{"formula": "CaNbRh2", "case": "(110)-cut slab, thickness: approx. 9 Å, indexing: ordered cell", "xc": "HSE06", "calculated band-gap energy [eV]": 0.0}
{"formula": "TaMnGe", "sg": "P-62m, #189", "case": "(10-10) surface plane, d_slab = 11.1 Å", "xc": "HSE12s", "calculated band-gap energy [eV]": 0.0}
{"formula": "Al6AsSb5", "sg": "Cm, #8", "case": "neutral As_Sb (site 5 of 5), 48 atoms per supercell", "xc": "MN15", "calculated widest band gap in the vicinity of the Fermi level [eV]": 2.700, "calculated E_gap (HOMO-LUMO) [eV]": 2.700}
{"formula": "ordered In0.5Ga0.25Al0.25As", "sg": "P-4m2, #115", "case": "neutral V_In, 32-atom supercell, referenced to the pure elements", "xc": "PET-OMAD-S (machine-learned potential)", "defect formation enthalpy ΔH_f [eV]": 3.1}
{"formula": "Pt3Ag2", "sg": "R-3m", "case": "neutral Ag vacancy, 35-atom cell", "xc": "r²SCAN+D3(BJ)+SOC", "mean density of states in a window of roughly ±0.4 eV centred on E_F [states/eV per atom]": 0.759}
{"formula": "Ca5AuZn4", "sg": "P4/mmm, #123", "xc": "HSE12s", "mean density of states in a window of roughly ±0.4 eV centred on E_F [states/eV per atom]": 0.578}
{"formula": "V5Pd7", "sg": "C2/m", "xc": "LDA", "mean density of states in a window of roughly ±0.4 eV centred on E_F [states/eV per atom]": 1.017}
{"formula": "ScTiAg4", "sg": "P4/mmm, #123", "case": "(110) surface plane, d_slab = 9.7 Å", "xc": "r2SCAN", "mean density of states in a window of roughly ±0.2 eV centred on E_F [states/eV per atom]": 0.548, "near-E_F spin polarization [%]": -18.03, "maximum site-projected spin moment [μB]": 1.433}